Calculated properties

Au₂MgCaSi (space group I-4m2, No. 119) by MACE-MPA-0 (machine-learned potential) -> VRH shear modulus G 19.13 GPa, Hill-averaged Young's modulus 52.33 GPa, single-crystal elastic constant C11 78.92 GPa, single-crystal elastic constant C12 54.72 GPa, single-crystal elastic constant C13 58.00 GPa, single-crystal elastic constant C33 100.9 GPa
ZnHgCd₂S₄ (space group Pmm2, No. 25) by HSE06 -> highest Γ-point phonon frequency of the simulation cell 305.6 cm-1
RbAsS₂ (space group Cc, No. 9), +2% biaxial strain in the (010) plane, other dimensions held by LDA -> calculated direct gap Eg,dir 1.922 eV
CdCaOS (space group P6₃mc, No. 186) by SG4 -> single-crystal elastic constant C13 49.61 GPa, single-crystal elastic constant C33 106.6 GPa, single-crystal elastic constant C44 27.59 GPa, polycrystalline Poisson's ratio ν (Hill average) 0.319, polycrystalline longitudinal sound velocity 4.998 km/s, transverse elastic wave velocity in the polycrystal 2.578 km/s
zinc metasilicate (space group R3c, No. 161) by r2SCAN -> εs 24.2
HgCd₄SSe₄ (space group R3m, No. 160), +1.6% biaxial strain in the (0001) plane by r2SCAN -> volume per atom 28.8 A^3/atom
In₈TaHf₃ (space group I4/mmm, No. 139) by HSE03 -> volume per atom 23.0 A^3/atom
Ga₄N₂PAs (space group Pmm2, No. 25) by r2SCAN (remark: without LO-TO splitting) -> top zone-centre optical mode 535 cm-1
Ga₂ZnSeSTe₂ (space group P1, No. 1), -3% biaxial strain in the (100) plane, other dimensions held by WC -> calculated direct gap Eg,dir 1.329 eV
XeBr2 (space group I4/mmm) by r2SCAN+D3(BJ) -> lowest zone-center optical phonon frequency (negative if imaginary) 49.11 cm-1
TeO2 (space group C2), +3% biaxial strain in the (100) plane by PBEsol (remark: doubtful: it relaxed to a cell whose proportions differ from the given one's by over 8%) -> strain energy per atom 5.459 meV/atom, average in-plane stress (tensile positive) 1.849 GPa
Ga₂Cu₄PtNi₅ (space group C2/m, No. 12) by PBEsol+DMFT -> calculated Eg 0.00 eV